DFT results

YbPb2P2 (#166) / r2SCAN+rVV10 / L* value: 68 / CIELAB a* (+ red, − green): 3 / yellowness (b*): -3 / metric chroma C*ab: 4
Fr2PdS2 (#71) / r2SCAN+rVV10 shifted to the HSE06 gap / RI (long-wavelength limit): 2.36 / ε_inf: 5.57 / refractive index n (λ = 589 nm): 2.55 / optical birefringence (λ → ∞): 0.541 / birefringence at 589 nm: 0.774 / E_onset (direct absorption, α = 1/μm): 2.79 eV